Simulation summary

Formula	Symmetry	Functional	Result
Pt2Co2Cu11Ni	I4/mmm, tetragonal	EAM (force field)	Voigt–Reuss–Hill shear modulus 58.31 GPa; Young's modulus E in the Hill approximation 155.3 GPa; max. Γ phonon freq. (computed cell) 290.2 cm^-1; mixing energy relative to PtCoNi6 and PtCoCu6 in the P4/mmm structure 4.208 meV per atom; Hill-averaged Poisson ratio 0.331; longitudinal acoustic velocity (polycrystalline average) 4.520 km s⁻¹
Sc4AlInN6	Cmmm	PET-OMAD-S (machine-learned potential)	Voigt–Reuss–Hill shear modulus 140.3 GPa; Young's modulus E in the Hill approximation 338.9 GPa; max. Γ phonon freq. (computed cell) 607.0 cm^-1; mixing energy relative to Sc2InN3 and Sc2AlN3 in the I4/mmm structure 20.02 meV per atom
ordered Sn0.5Si0.5O2	Cmmm, orthorhombic	MACE-MPA-0 (machine-learned potential)	Voigt–Reuss–Hill shear modulus 129.7 GPa; Young's modulus E in the Hill approximation 326.8 GPa
Hf2TaNb2CN4	Cm, monoclinic	PET-OMat-S (machine-learned potential)	Voigt–Reuss–Hill shear modulus 120.2 GPa; Young's modulus E in the Hill approximation 313.0 GPa; max. Γ phonon freq. (computed cell) 636.7 cm^-1; Hill-averaged Poisson ratio 0.302; longitudinal acoustic velocity (polycrystalline average) 6.070 km s⁻¹; transverse elastic wave velocity in the polycrystal 3.235 km s⁻¹